DFT results

| Compound | System | Functional | Remark | Result |
|---|---|---|---|---|
| Si(001)-(2×1) surface terminated with hydrogen except at the reaction site | band of the symmetric Si-Cl stretch of Cl bonded to Si (mixed with the symmetric Ge-Si stretch of Si bonded to two Cl and two Ge; one mode per cell) at the reacting site after the step SiCl2(g) → SiCl2* (at the two atoms of one dimer (bare Ge and bare Ge)), 2.4 nm² cell | DFT (PBEsol) | the product may have lower forms | harmonic vibrational wavenumber ν̃ 542 cm^-1 |
| OH-terminated α-cristobalite SiO₂(101) with 4.9 single Si-OH groups per nm² | band of the symmetric C-H stretch of CH2 bonded to two C (mixed with the symmetric C-H stretch of CH3 bonded to C; one mode per cell) at the reacting site after the step O-H* + Si(nPr)Cl3 → O-Si(nPr)Cl2* + HCl, 1.6 nm² cell | r²SCAN+rVV10 | such values missed their lab check in r2SCAN+rVV10; the product may have lower forms | harmonic vibrational wavenumber ν̃ 3015 cm^-1; fundamental frequency in the Morse oscillator model 2886 cm^-1; harmonic frequency with H replaced by D 2192 cm^-1 |